DFT results

formula; space group; method; remark; result; experiment
SrFeAsO; P4/nmm; DFT (r2SCAN); -; "maximum on-site magnetic moment 2.93 Bohr magnetons; net magnetization 0.05 T; magnitude of the spin polarization at the Fermi level 61 %; energy of the lowest non-ferromagnetic order relative to the ferromagnetic state -285 meV per magnetic atom"; -
LiFeGe; F-43m; DFT (r2SCAN); -; "maximum on-site magnetic moment 3.19 Bohr magnetons; net magnetization 0.00 T; magnitude of the spin polarization at the Fermi level 0.00 %; energy of the lowest non-ferromagnetic order relative to the ferromagnetic state -245 meV per magnetic atom"; -
ZrMnP₂S; P2₁/m; r2SCAN+rVV10; -; "maximum on-site magnetic moment 3.98 Bohr magnetons; net magnetization 0.00 T; magnitude of the spin polarization at the Fermi level 0.00 %; energy of the lowest non-ferromagnetic order relative to the ferromagnetic state -28 meV per magnetic atom"; -
Na4RuO4; I4/m; DFT (r2SCAN); -; "maximum on-site magnetic moment 1.81 Bohr magnetons; net magnetization 0.38 T"; -
Fe3CoBe16Si4; P-43m; DFT (r2SCAN); -; "maximum on-site magnetic moment 0.40 Bohr magnetons; net magnetization 0.06 T; magnitude of the spin polarization at the Fermi level 97 %; energy of the lowest non-ferromagnetic order relative to the ferromagnetic state 16 meV per magnetic atom"; -
TlCu₃Ti₂Te₅; Cmcm; DFT (r2SCAN); the magnetic order is undecided; "maximum on-site magnetic moment 0.98 Bohr magnetons; net magnetization 0.09 T; magnitude of the spin polarization at the Fermi level 75 %; energy of the lowest non-ferromagnetic order relative to the ferromagnetic state 2 meV per magnetic atom"; -
MoAsO₄; Cc; r2SCAN+U; the magnetic order is undecided; "maximum on-site magnetic moment 0.52 Bohr magnetons; net magnetization 0.15 T; energy of the lowest non-ferromagnetic order relative to the ferromagnetic state 0.0 meV per magnetic atom"; -
Tl₂NiGeO₅; P-1; r2SCAN+U; -; "maximum on-site magnetic moment 1.68 Bohr magnetons; net magnetization 0.00 T; energy of the lowest non-ferromagnetic order relative to the ferromagnetic state -1 meV per magnetic atom"; -
γ-FeO(OH); Cmc21; r2SCAN+U+rVV10; -; "maximum on-site magnetic moment 3.97 Bohr magnetons; net magnetization 0.00 T; energy of the lowest non-ferromagnetic order relative to the ferromagnetic state -106 meV per magnetic atom"; "FeO(OH) (α (goethite), Pnma): ordered moment 4 μB (for Fe); FeO(OH) (goethite, Pnma): saturation magnetisation 0.0025 T (weak parasitic ferromagnetism, approximate)"
pyrochroite Mn(OH)₂; -; r2SCAN+U; -; "maximum on-site magnetic moment 4.30 Bohr magnetons; net magnetization 0.00 T; energy of the lowest non-ferromagnetic order relative to the ferromagnetic state -2 meV per magnetic atom"; ordered moment 4.9 μB (trigonal, for Mn, 4.2 K)
Gd₂IrO₅; Immm; DFT (r2SCAN); the magnetic order is undecided; "maximum on-site magnetic moment 6.82 Bohr magnetons; net magnetization 0.00 T; magnitude of the spin polarization at the Fermi level 0.00 %; energy of the lowest non-ferromagnetic order relative to the ferromagnetic state -6 meV per magnetic atom"; -
Ni₃Mo₂N₄; C2/m; DFT (r2SCAN); -; "maximum on-site magnetic moment 1.14 Bohr magnetons; net magnetization 0.00 T; magnitude of the spin polarization at the Fermi level 0.00 %; energy of the lowest non-ferromagnetic order relative to the ferromagnetic state -62 meV per magnetic atom"; -
NiCr₂ZrO₆; R3; r2SCAN+U; the magnetic order is undecided; "maximum on-site magnetic moment 2.43 Bohr magnetons; net magnetization 0.22 T; energy of the lowest non-ferromagnetic order relative to the ferromagnetic state -28 meV per magnetic atom"; -
BaV₂Sb₂; Pmm2; DFT (r2SCAN); -; "maximum on-site magnetic moment 1.70 Bohr magnetons; net magnetization 0.00 T; magnitude of the spin polarization at the Fermi level 0.00 %"; -
Mn₂VS₃; P-6m2; r2SCAN+rVV10; -; "maximum on-site magnetic moment 4.28 Bohr magnetons; net magnetization 0.00 T; energy of the lowest non-ferromagnetic order relative to the ferromagnetic state -174 meV per magnetic atom"; -
Cu₂MoO₄(O₂); P2/c; DFT (r2SCAN); -; "maximum on-site magnetic moment 0.53 Bohr magnetons; net magnetization 0.00 T; energy of the lowest non-ferromagnetic order relative to the ferromagnetic state -78 meV per magnetic atom"; -
NiGa₂ZrN₄; Pmn2₁; DFT (r2SCAN); -; "maximum on-site magnetic moment 1.43 Bohr magnetons; net magnetization 0.00 T; energy of the lowest non-ferromagnetic order relative to the ferromagnetic state -38 meV per magnetic atom"; -
CdGe2VO6; R3; r2SCAN+U; the magnetic order is undecided; "maximum on-site magnetic moment 2.26 Bohr magnetons; net magnetization 0.00 T; energy of the lowest non-ferromagnetic order relative to the ferromagnetic state -1 meV per magnetic atom"; -
Fe₂O₃; P-6m2; hybrid DFT (HSE06); -; "maximum on-site magnetic moment 3.67 Bohr magnetons; net magnetization 0.00 T; energy of the lowest non-ferromagnetic order relative to the ferromagnetic state -353 meV per magnetic atom"; "Fe2O3 (α, corundum, R-3c): ordered moment 5 μB (for Fe); Fe2O3 (γ): saturation magnetisation 0.52 T (298 K)"
NiFe₂O₄; C2/m; r2SCAN+U; -; "maximum on-site magnetic moment 3.96 Bohr magnetons; net magnetization 0.32 T; energy of the lowest non-ferromagnetic order relative to the ferromagnetic state -185 meV per magnetic atom"; "NiFe2O4 (Fd-3m): ordered moment 4.73 μB (for Fe, octahedral site, neutron diffraction); NiFe2O4 (trevorite, Fd-3m): saturation magnetisation 0.339 T"
Ni₃IrO₆; R3; hybrid DFT (HSE06); -; "maximum on-site magnetic moment 1.64 Bohr magnetons; net magnetization 0.35 T"; -
Mn₃Cu₄Si; P-6m2; DFT (r2SCAN); -; "maximum on-site magnetic moment 3.58 Bohr magnetons; net magnetization 0.00 T; magnitude of the spin polarization at the Fermi level 0.00 %; energy of the lowest non-ferromagnetic order relative to the ferromagnetic state -82 meV per magnetic atom"; -
YCo(BO3)2; P2/c; r2SCAN+U; -; "maximum on-site magnetic moment 2.98 Bohr magnetons; net magnetization 0.00 T; energy of the lowest non-ferromagnetic order relative to the ferromagnetic state -27 meV per magnetic atom"; -
Ti3VMn2C; P4/mmm; DFT (r2SCAN); the magnetic order is undecided; "maximum on-site magnetic moment 2.74 Bohr magnetons; net magnetization 0.09 T; magnitude of the spin polarization at the Fermi level 9 %"; -
MnP₂; Pnnm; DFT (r2SCAN); -; "maximum on-site magnetic moment 1.68 Bohr magnetons; net magnetization 0.00 T; magnitude of the spin polarization at the Fermi level 0.00 %; energy of the lowest non-ferromagnetic order relative to the ferromagnetic state -48 meV per magnetic atom"; -
Ac₂Mn₃O₉; I23; DFT (r2SCAN); -; "maximum on-site magnetic moment 2.47 Bohr magnetons; net magnetization 0.00 T; energy of the lowest non-ferromagnetic order relative to the ferromagnetic state -10 meV per magnetic atom"; -
ScMo₃Mn₈Al₆C₆; Cm; DFT (r2SCAN); the magnetic order is undecided; "maximum on-site magnetic moment 2.50 Bohr magnetons; net magnetization 0.00 T; magnitude of the spin polarization at the Fermi level 0.00 %; energy of the lowest non-ferromagnetic order relative to the ferromagnetic state -21 meV per magnetic atom"; -
Ti₆Al₂N; I4/mmm; DFT (r2SCAN); the magnetic order is undecided; "maximum on-site magnetic moment 0.10 Bohr magnetons; net magnetization 0.06 T; magnitude of the spin polarization at the Fermi level 48 %; energy of the lowest non-ferromagnetic order relative to the ferromagnetic state 0.0 meV per magnetic atom"; -
V₂FeIr; Ama2; DFT (r2SCAN); -; "maximum on-site magnetic moment 2.64 Bohr magnetons; net magnetization 0.34 T; magnitude of the spin polarization at the Fermi level 27 %"; -
ScCr₂Zn; P4/nmm; DFT (r2SCAN); -; "maximum on-site magnetic moment 2.94 Bohr magnetons; net magnetization 0.00 T; magnitude of the spin polarization at the Fermi level 0.00 %"; -
MnGa; Pmma; DFT (r2SCAN); -; "maximum on-site magnetic moment 3.52 Bohr magnetons; net magnetization 0.00 T; magnitude of the spin polarization at the Fermi level 0.00 %; energy of the lowest non-ferromagnetic order relative to the ferromagnetic state -59.6 meV per magnetic atom"; MnGa (L1_0, P4/mmm): saturation magnetisation 0.78 T
CoNi3Ge2; P-3m1; DFT (r2SCAN); -; "maximum on-site magnetic moment 1.50 Bohr magnetons; net magnetization 0.00 T; magnitude of the spin polarization at the Fermi level 0.00 %; energy of the lowest non-ferromagnetic order relative to the ferromagnetic state -13 meV per magnetic atom"; -